{"compound": "Co(acac)3 adsorbed on Si-terminated CoSi2(111) precovered with 4.0 CH3 per nm²", "system": "1.49 nm² cell, acac: acetylacetonate", "method": "rev-vdW-DF2", "remark": "this method missed its lab check on clean surfaces", "Ead (negative = bound) [eV]": -0.75}
{"compound": "SiMe3(NMe2) adsorbed on bare tetragonal SrTiO3(001), SrO-ended", "system": "coverage 0.83 per nm², intact", "method": "HSE06-D3//r²SCAN+rVV10", "remark": "not checked against measurements; the real surface's reconstruction is left out", "energy of adsorption, negative when adsorption is favorable [eV]": -1.33}
{"compound": "O2 on the (111) surface of rhodium precovered with 3.0 PF3 species per nm²", "system": "simulation cell of 1.01 nm² in the surface plane", "method": "r²SCAN+rVV10//rev-vdW-DF2", "remark": "the same calculation in rev-vdW-DF2 missed its lab check on clean surfaces; the slab's lower magnetic state isn't used", "Ead (negative = bound) [eV]": -1.72}
{"compound": "CH3OH adsorbed on the (211) face of iridium with an existing adlayer of 1.6 EtCp/nm²", "system": "simulation cell of 1.82 nm² in the surface plane", "method": "rev-vdW-DF2", "remark": "this method missed its lab check on clean surfaces", "Ead (negative = bound) [eV]": -0.77}
{"compound": "MoCp2Cl2 adsorbed on Mo(110) precovered with 11.4 H per nm²", "system": "simulation cell of 1.75 nm² in the surface plane", "method": "r²SCAN+rVV10//rev-vdW-DF2", "remark": "the same calculation in rev-vdW-DF2 missed its lab check on clean surfaces; an adsorbed state may be short-lived", "Ead (negative = bound) [eV]": -2.53}
{"compound": "N2H4 adsorbed on fluorinated rutile TiO2(110), with 5.2 terminal F and 5.2 bridging F per nm²", "system": "coverage 0.87 per nm², intact", "method": "ωB97M-V//r²SCAN+rVV10", "remark": "not checked against measurements; depends on the slab's thickness; the surface is metastable, as it has a lower form", "energy of adsorption, negative when adsorption is favorable [eV]": -1.04}
{"compound": "acetylacetonate complex Al(acac)I2 adsorbed on the Al-terminated (100) surface of NiAl", "system": "acac: acetylacetonate", "method": "optB88-vdW//rev-vdW-DF2", "remark": "the same calculation in rev-vdW-DF2 missed its lab check", "Ead (negative = bound) [eV]": -3.88, "formation energy referenced to solid Al and gas-phase CH4, H2O, HI and H2 [eV]": -2.87}
{"compound": "CH3OH adsorbed on Ru(0001) precovered with 2.9 CH2CHCH2 per nm²", "system": "1.02 nm² cell", "method": "RPBE//rev-vdW-DF2", "remark": "the same calculation in rev-vdW-DF2 missed its lab check on clean surfaces", "Ead (negative = bound) [eV]": 0.01}
{"compound": "Al(CH3CH(CH2)CH3)3 adsorbed on Al-terminated RuAl(100) precovered with 13.6 O per nm²", "system": "1.61 nm² cell", "method": "r²SCAN+rVV10//rev-vdW-DF2", "remark": "the same calculation in rev-vdW-DF2 missed its lab check on clean surfaces; the surface itself rearranges; the layer rearranges into a lower form than its reference; an adsorbed state may be short-lived; the search may have missed a lower arrangement of the layer; may include a further rebuilding of the surface", "Ead (negative = bound) [eV]": -1.77}
{"compound": "Hf(NMe2)4 adsorbed on β-Si3N4(0001) with 6.0 Si-H and 6.0 NH per nm²", "system": "coverage 0.67 per nm², intact", "method": "HSE06-D3//r²SCAN+rVV10", "remark": "not checked against measurements", "energy of adsorption, negative when adsorption is favorable [eV]": -0.99}